First-principles data

Within LAK on r²SCAN geometries, an O atom (bonded to 1 In, 2 Ga and 1 Zn at 1.85 to 2.34 Å) in amorphous InGaZnO4 of low density (5.24 g/cm³) (defect-free, quenched sample 3) (remark: such values missed their lab check; a learned potential made the glass) is found to have a quadrupole coupling C_Q of ¹⁷O of 3.20 MHz.